First-principles data

AlGa7As8 (No. 216), substitutional iridium impurity at the aluminum site (Ir_Al), atomically ordered alloy by G0W0@r2SCAN + r2SCAN relaxation energies (remark: spin-orbit coupling matters here, and is left out; less sure for a partly filled d or f shell; a lower state may be missing; not converged with the cell's size; not checked against measurements) → charge-state transition level (+/0) referenced to the VBM 0.71 eV, acceptor ionization energy (0/−) 1.12 eV
4H-silicon carbide, pair made of a substitutional scandium impurity at the silicon site and a substitutional chlorine impurity at the carbon site (Sc_Si–Cl_C), lowest formation energy configuration for each q by hybrid DFT (HSE06) (remark: not checked against measurements) → charge-state transition level (+/0) referenced to the VBM 2.64 eV, pressure coefficient of ε(+1/0) − EV 8 meV/GPa, linear pressure coefficient of E_CBM − ε(+1/0) -5 meV/GPa
YAG (YAG), substitutional iridium impurity at the yttrium site (Ir_Y) by r2SCAN with HSE06 band edges (remark: spin-orbit coupling matters here, and is left out; less sure for a partly filled d or f shell; the host's gap may be too narrow) → charge-state transition level (−/2−) referenced to the VBM 4.15 eV, charge-state transition level (−/2−) under the CBM 2.10 eV
wurtzite cadmium selenide, potassium in an interstitial position (K_i) by HSE06 + a hydrogenic model with r2SCAN's band mass (remark: a lower state may be missing; spin-orbit coupling matters here, and is left out; this method missed its lab check) → charge-state transition level (+/0) referenced to the VBM 1.57 eV, donor ionization energy (+/0) 0.02 eV
an extra Co atom in amorphous Ga2O3, mean over cells' lowest sites by PBEsol on r2SCAN geometries (remark: not checked against measurements; a learned potential made the glass; this method may prefer other sites) → charge-state transition level (3+/2+) referenced to the VBM 0.53 eV
wurtzite beryllium oxide (No. 186), pair made of a beryllium-site vacancy and a substitutional fluorine impurity at the oxygen site (V_Be–F_O), lowest formation energy configuration for each q by DD-r2SCAN (remark: the spin is unsure; not checked against measurements) → charge-state transition level (+/0) referenced to the VBM 2.32 eV, pressure coefficient of ε(+1/0) − EV -4 meV/GPa, linear pressure coefficient of E_CBM − ε(+1/0) 55 meV/GPa
Pt adatom defect in free-standing monolayer GaSe by rev-vdW-DF2 (remark: the same atoms are lower as another defect; such values missed their lab check) → charge-state transition level (−/2−) referenced to the VBM 2.43 eV, charge-state transition level (−/2−) under the CBM -0.57 eV, ε(-1/-2) vs. vacuum -3.59 eV
orthorhombic antimony trisulfide, substitutional potassium impurity at the antimony site (K_Sb), 4c site, 6-fold coordinated by sulfur, average site–S distance 2.84 Å by DD-RSH-CAM → charge-state transition level (0/2−) referenced to the VBM 0.56 eV, charge-state transition level (0/2−) under the CBM 1.25 eV
sapphire (alumina), substitutional lithium impurity at the aluminum site (Li_Al), total magnetic moment 1 μB for q = -1 and 0 μB for q = -2 by DD-r2SCAN → charge-state transition level (−/2−) referenced to the VBM 2.53 eV, charge-state transition level (−/2−) under the CBM 7.62 eV
one Ni adatom on the Se-terminated face of free-standing Janus WSSe monolayer (2H phase) by hybrid DFT (HSE06) (remark: such values missed their lab check) → charge-state transition level (+/0) referenced to the VBM 0.65 eV, donor ionization energy (+/0) 1.59 eV, ε(+1/0) vs. vacuum -5.16 eV, acceptor ionization energy (0/−) 2.57 eV, charge-state transition level (0/−) under the CBM -0.34 eV, ε(0/-1) vs. vacuum -3.24 eV
ZrSiO4 (I41/amd), interstitial Ru by G0W0@r2SCAN + r2SCAN relaxation energies (remark: a lower state may be missing; less sure for a partly filled d or f shell; the host's gap may be too narrow; not converged with the cell's size; not checked against measurements) → charge-state transition level (0/2−) referenced to the VBM 5.35 eV
interstitial Rh in a-SiCN:H with 21 at.% H, most stable site in each amorphous cell, cell-averaged by PBEsol on r2SCAN geometries (remark: not checked against measurements; the glass is a bond-switching model; the guest binds to a flaw of the glass in some cells) → charge-state transition level (3+/+) referenced to the VBM 0.13 eV, charge-state transition level (+/−) referenced to the VBM 0.73 eV